{"compound": "(010)-oriented orthorhombic RbFr4Br5 surface", "space_group": "Immm", "system": "7.3 Å thick film", "method": "r²SCAN", "calculated smallest direct gap [eV]": 4.670}